Computed values

Mg3TeO6 in R-3, (11-20) surface
functional: band alignment (HSE06, as a correction to r2SCAN+rVV10)
remark: about 0.6 eV less on a face of like energy
HSE06 conduction band offset relative to CdTe for the most stable surface: 2.50 eV

(0001) 2H-CdI₂ surface, against: CdTe
functional: band alignment (HSE06, as a correction to r2SCAN+rVV10)
HSE06 conduction band offset relative to CdTe for the most stable surface: 0.55 eV
hole barrier height Φ_h from CdTe (HSE06, most stable facet): 1.16 eV
barrier height min(Φ_e, Φ_h) from CdTe at the HSE06 level: 0.55 eV